Computed values

Compound & Symmetry & System & experimental value & Theory & Remark & Result \\
\hline
rhombohedral NpO$_{2}$F$_{2}$ (neptunyl(VI) fluoride) & R$\bar{3}$m & 2D sheet, 3-layer stack & - & HISS & - & ionization potential (IP) 10.98 eV \\
GaInO$_{3}$ II & - & substitutional Ru on the Ga site, on 1 of 6 sublattice sites & undoped GaInO3 (β-Ga2O3 type, C2/m): band gap 3.3 eV (approximate) & r2SCAN+rVV10 & - & computed max. energy gap near E$_{F}$ 1.043 eV \\
Sb$_{2}$STe$_{2}$ & - & neutral S vacancy (6-fold site) in a sheet, 40-atom host supercell & - & HSE06 & doubtful: the cells may differ in a second way, such as a distortion that only some of them made, so their differences needn't come from the stated change & ionization potential (IP) 5.64 eV \\
Ca2PtAu & Fm-3m & Na substituting for Ca, 1 in 16 & - & r2SCAN & - & mean density of states in a window of roughly ±0.4 eV centred on E$_{F}$ 0.412 states/eV per atom \\
orthorhombic NiTiP & Pnma & (001) face, slab thickness = 3.4 Å & - & HSE06 & - & work function φ 3.46 eV \\
monoclinic In$_{3}$Pd$_{2}$Mg$_{2}$ & C2/m & - & - & r2SCAN & - & average volume per atom 20.3 Å³ per atom \\
rhombohedral Pd$_{6}$Ca$_{8}$Sr & R$\bar{3}$ & neutral Pd vacancy, vs. pure elements, 30 atoms/cell & - & PBEsol & - & defect formation energy 1.47 eV \\
Hf4Ti3C3N4 & R3m & Mn substituting for Ti (site 2 of 3), 16.7% Mn & - & PBEsol & - & mean density of states in a window of roughly ±0.4 eV centred on E$_{F}$ 0.329 states/eV per atom; spin polarisation of the electronic states near the Fermi level -17.52 %; total spin moment m$_{s}$ of the cell 1.631 μ_B; largest atomic spin magnetic moment 1.663 μ_B \\
BaPd2Al5 & Immm & (010) surface, 11.0 Å film & - & MACE-MPA-0 (machine-learned potential) & - & surface energy σ 0.95 J/m^2 \\
RaPo & Fm-3m & (001) surface, 14.6 Å film & - & HSE06 & - & avg. NN distance r$_{NN}$ 3.641 Å; distance between the top and bottom atomic planes of the slab 11.11 Å; shortest interatomic contact 3.603 Å \\
AuAg3 & C2/m & neutral Au vacancy, 36-atom cell, Ag-rich & - & r2SCAN+SOC & doubtful: it includes the strain energy of another functional's geometry & defect formation energy 0.83 eV \\
cubic tantalum monocarbide & - & substitutional Pt on the Ta site, on 1 of 16 sublattice sites & - & r2SCAN+SOC & - & mean density of states in a window of roughly ±0.4 eV centred on E$_{F}$ 0.336 states/eV per atom \\
Mg2Pd4Sn3 & - & (001) film, about 9 Å thick ({0001} on the underlying hexagonal axes), with Ga for the outermost Sn & - & optB88-vdW & - & work function φ 4.80 eV \\
tetragonal BiSn$_{3}$Pd$_{12}$ & P4/mmm & neutral Pd self-interstitial, 32-atom host supercell & - & PBEsol & - & mean density of states in a window of roughly ±0.4 eV centred on E$_{F}$ 0.320 states/eV per atom \\
cubic CuPt$_{7}$ & Fm$\bar{3}$m & - & - & HSE06 & - & mean density of states in a window of roughly ±0.4 eV centred on E$_{F}$ 0.858 states/eV per atom \\
monoclinic ordered Mg$_{0.25}$Cd$_{0.75}$S$_{0.75}$Se$_{0.25}$ & Cm & (010) face, slab thickness = 10.3 Å & - & r2SCAN+rVV10 & doubtful: it includes the strain energy of another functional's geometry & surface energy σ 0.58 J/m^2 \\